(010) triiron boride surface (Pnma, #62), 13.0 Å film | PBEsol | E_vac − E_F 4.02 eV
(110) Ti₃Se surface (I4̄, #82), 14.2 Å film | BEEF-vdW | E_vac − E_F 3.47 eV
(112̄0) PtPd₂Au surface (C2/m, #12), 6.9 Å film | r2SCAN | E_vac − E_F 4.87 eV
(101̄0) Ti₂AlN surface (P6₃/mmc, #194), 7.7 Å film | PBEsol | E_vac − E_F 3.95 eV
(101̄0) dinickel silicide surface (P6̄2m, #189), 11.1 Å film | HSE03 | E_vac − E_F 4.95 eV [lab value: Ni2Si (Pnma): work function = 4.9 eV]
(110) Mg₄Pd₅Au surface (P4/mmm, #123), 6.8 Å film | HSE06 | E_vac − E_F 4.27 eV
(100) CaCuAl surface (Pnma, #62), 10.5 Å film | HSE06 | E_vac − E_F 3.88 eV
(010) CaMn₂Bi₂ surface (P2₁/m, #11), 4.0 Å film | r2SCAN (remark: not the ground state) | E_vac − E_F 4.25 eV
Ti3Fe2Ga (P4/mmm), (101) surface, 8.3 Å film | r2SCAN+rVV10 | E_vac − E_F 3.85 eV
(010) Nb₃Pd surface (Cmmm, #65), 4.4 Å film | r2SCAN | E_vac − E_F 4.30 eV
MgZr, film with its surfaces parallel to the (001) planes, about 10 Å thick ({100} on the underlying cubic axes), with Zn for the outermost Mg | PBEsol | E_vac − E_F 3.87 eV
Ca3Mg4Y2 (P-3m1), (10-11) surface, 12.9 Å film | r2SCAN | E_vac − E_F 3.06 eV